With PBEsol on HSE06 geometries, we obtain for the Al-Nb pair (AlHf–NbHf) in monoclinic HfO2 (charge -1, spin 1/2, about C1 symmetry, nucleus: Nb with 7 O at 2.02 to 2.25 Å, part of the defect and with the most spin) a ∫(ρ↑ − ρ↓) dV over the atom's Voronoi cell of 0.665 electrons.